Computed values

Q: What does r2SCAN give for Ga3CuSr2 (space group P6/mmm, No. 191)?
A: The V/N is 25.0 Å³/atom.

Q: What does r²SCAN+rVV10 give for HgAsO3 (space group P-31m)?
A: The V/N is 15.6 Å³/atom.